Simulation summary

Task: estimate the r2SCAN-L result for ZnZrIrNi (F-43m).
Answer: average volume per atom 15.2 Å³ per atom